r²SCAN predicts that NiCo<sub>2</sub>Si<sub>3</sub>P<sub>6</sub> (C2) (+2.4% biaxial strain parallel to (010)) has a lattice constant a of 12.08 Å, a lattice constant b of 4.822 Å, a lattice constant c of 7.482 Å, a density of 3.671 g/cm³, a mean distance to the nearest neighbour of 2.198 Å and a shortest distance from Ni to its first shell of neighbours of 2.205 Å.
HSE06 predicts that ordered ZnS<sub>0.5</sub>Te<sub>0.5</sub> (P3m1) (uniaxial strain ε = +3% along [11-20]) has a lowest optical phonon at the zone centre (negative if imaginary) of 36.69 cm⁻¹.
HSE06 gives Ge<sub>4</sub>MgSSe<sub>4</sub> (R3m) a calculated band gap of 1.0 eV.
PBEsol gives ordered In<sub>0.2</sub>Al<sub>0.8</sub>Sb (Imm2) a volume of 30 Å³/atom.
PBEsol predicts that ordered K<sub>0.5</sub>Na<sub>0.5</sub>AgC<sub>2</sub>N<sub>2</sub> (P2/m) (under 4 GPa) (remark: without LO-TO splitting) has a highest zone-center phonon frequency of 2177 cm-1.
r²SCAN predicts that ordered Ba<sub>0.25</sub>Sr<sub>0.75</sub>Al<sub>2</sub> (P3m1) has a phonon-limited resistivity at 300 K of 33 μΩ cm.
Experiment gives unstrained Ir (phase not stated) a band gap of 0 eV (metallic, no gap). OFR2 predicts that hcp Ir (P6<sub>3</sub>/mmc) (+3.6% biaxial strain parallel to (11-20)) has a calculated band gap of 0.0 eV.
r2SCAN+D4 gives ordered CdBr<sub>0.25</sub>Cl<sub>1.75</sub> (Pm) an energy of mixing from CdBr2 and CdCl2 in the R-3m structure of 1.889 meV/atom.